Pb15Te16Zn (R3m, no. 160) / HSEsol / density 8.15 g/cm³
Al5Ca (Cmcm, no. 63) / r2SCAN / calculated band gap 0.0 eV